Simulation summary

Compound & System & Functional & Remark & Result \\
\hline
LiF(100) & ligand transfer F* + TaCl5 → Cl* + TaFCl4, which hands Cl to a top Li atom (originally bonded to 5 F), periodic surface cell, 1.18 nm² in area & r2SCAN+rVV10 & the saddle may be that of another motion & Bader charge on the reacting F atom in the transition state -0.67 e; Bader charge on the reacting Ta atom in the transition state 2.70 e; Bader charge on the reacting Cl atom in the transition state -0.87 e \\
fluorinated α-phase Al$_{2}$O$_{3}$(0001) with 15.3 F per square nanometre & ligand transfer F* + Si(CH3)3(OCH3) → OCH3* + SiF(CH3)3, which hands OCH3 to a top Al atom (originally bonded to 3 O and 3 F), periodic surface cell, 1.37 nm² in area & r2SCAN+rVV10 & - & Bader charge on the reacting F atom in the transition state -0.89 e; Bader charge on the reacting Si atom in the transition state 2.97 e; Bader charge on the reacting O atom in the transition state -1.44 e \\